Calculated properties

compound  space group  functional  net moment [μB/atom]
SrMg2N2  P-3m1  DFT-HSE06  0.00